formula; symmetry; theory; mean electron mass [electron masses]
ordered Rb0.2Cs0.4K0.4F; #12; r2SCAN+rVV10; 0.46